DFT results

hybrid DFT (HSE06) run on MnCuGa (P6₃/mmc), (112̄0) face, 8.2 Å slab finished: computed band gap E_g = 0.00 eV
HISS run on Sc₄Pt₂AuAg (R3̄m), (112̄0) face, 11.7 Å slab (remark: doubtful: it includes the strain energy of another functional's geometry) finished: surface formation energy = 1.25 J/m²
DFT-LDA run on L12 TiPd3 (Pm-3m) finished: average DOS within approximately ±0.4 eV of the Fermi level = 0.914 states/eV per atom
DFT (r2SCAN) run on Rb₂AgCrCl₆ (Fm3̄m), neutral Rb antisite on the Ag site (Rb_Ag), 40 atoms per supercell, pure elements as reference finished: defect formation energy = -2.18 eV